DFT results

- 4H-SiC, complex of interstitial H and a C interstitial, 4H polytype, charge 0, spin 1/2, about Cs symmetry, nucleus: C with 4 Si at 1.88 to 1.91 Å, 3.01 Å from the atom with the most spin, mean of 2 alike: HSE06 hybrid DFT ¹³C isotropic hyperfine parameter a_iso 18.1 MHz, ¹³C anisotropic hyperfine parameter b (A∥ = a + 2b) 1.78 MHz, Voronoi spin population of the atom 0.017 electrons, s-orbital spin population in the atom's PAW sphere 0.003 electrons, PAW-sphere p spin population of the atom 0.008 electrons